First-principles data

When OsAsSe (P21/c) is calculated with r²SCAN, the elastic shear modulus is 113 GPa and the elastic modulus is 277 GPa.

When Y2Ta3Ge4 (P21/c) is calculated with r²SCAN, the elastic shear modulus is 93 GPa and the elastic modulus is 231 GPa.